Calculated properties

Crystal  Symmetry  Theory  N(E) within ~0.2 eV of EF [states/eV per atom]
Al3Ta4  P6/mmm  TM  0.800